## Ni5AsSe2 (I4/mmm)
r²SCAN+rVV10 results
selenium 4p occupation number per atom: 4.4
band center ε_4p − EF of occupied Se states: -4.30 eV

## SrZnF₄ (P2₁/c)
r²SCAN results
zinc 3d occupation number per atom: 10
centroid of the occupied Zn 3d PDOS (E_VBM = 0): -2.95 eV
fluorine 2p occupation number per atom: 5.8
centroid of the occupied F 2p PDOS (E_VBM = 0): -2.28 eV

## BaTiIrO₆ (P312)
r²SCAN results
oxygen 2p occupation number per atom: 4.9
centroid of the occupied O 2p PDOS (E_VBM = 0): -2.92 eV

## RbNa₂AgF₈ (P1̄)
r²SCAN results
rubidium 4p occupation number per atom: 6.0
centroid of the occupied Rb 4p PDOS (E_VBM = 0): -7.45 eV
silver 4d occupation number per atom: 8.6
centroid of the occupied Ag 4d PDOS (E_VBM = 0): -4.79 eV
fluorine 2p occupation number per atom: 5.6
centroid of the occupied F 2p PDOS (E_VBM = 0): -2.30 eV

## LaGeSbO6 (P312)
r²SCAN results
germanium 4p occupation number per atom: 0.9
centroid of the occupied Ge 4p PDOS (E_VBM = 0): -3.86 eV
antimony 5s occupation number per atom: 0.7
centroid of the occupied Sb 5s PDOS (E_VBM = 0): -7.30 eV
antimony 5p occupation number per atom: 1.1
centroid of the occupied Sb 5p PDOS (E_VBM = 0): -3.97 eV

## Ti₅Sn₃Si (P6₃/mcm)
r²SCAN results
titanium 3d occupation number per atom: 3.0
band center ε_3d − EF of occupied Ti states: -1.52 eV
tin 5s occupation number per atom: 1.4
band center ε_5s − EF of occupied Sn states: -7.90 eV
tin 5p occupation number per atom: 3.1
band center ε_5p − EF of occupied Sn states: -2.91 eV

## ScTiSnC (P6₃mc)
r²SCAN results
carbon 2p occupation number per atom: 3.4
band center ε_2p − EF of occupied C states: -2.96 eV

## RbTlCeF6 (P42nm)
r²SCAN results
cerium 5d occupation number per atom: 1.2
centroid of the occupied Ce 5d PDOS (E_VBM = 0): -2.89 eV
cerium 4f occupation number per atom: 0.8
centroid of the occupied Ce 4f PDOS (E_VBM = 0): -1.96 eV
fluorine 2p occupation number per atom: 5.5
centroid of the occupied F 2p PDOS (E_VBM = 0): -2.14 eV